[r2SCAN] CdIn2GeO6 in #146, neutral In_{Ge} defect, 40-atom host supercell: average outward displacement of the defect's nearest neighbors = 0.205 Å, maximum host-atom displacement Δr_max = 0.273 Å